DFT results

an m-ZrO2 (111) slab in vacuum (P21/c, 6 cation layers) (bare) was studied in r2SCAN+rVV10 (remark: not checked against measurements; the k-mesh can miss a band edge), where its electron affinity (from the bulk band edge, mean of both faces) equals 3.08 eV.

the 2-cation-layer unsupported (010) slab of polar Pmn2_1 HfO2 (indexed on a 3.4 × 5.1 × 3.8 Å cell, bare) was studied in one-shot HSE06 on r2SCAN+rVV10 orbitals and geometries (remark: not checked against measurements; the k-mesh can miss a band edge), where its electron affinity (from the bulk band edge, mean of both faces) equals 2.52 eV.

Within one-shot HSE06 on r2SCAN+rVV10 orbitals and geometries, an m-Hf0.5Zr0.5O2 (010) slab in vacuum (P21/c, 12 cation layers) (Hf and Zr in alternate planes, bare) (remark: not checked against measurements; the k-mesh can miss a band edge) is found to have an electron affinity (from the bulk band edge, face with the higher vacuum level) of 3.46 eV and an electron affinity (from the bulk band edge, face with the lower vacuum level) of 3.38 eV.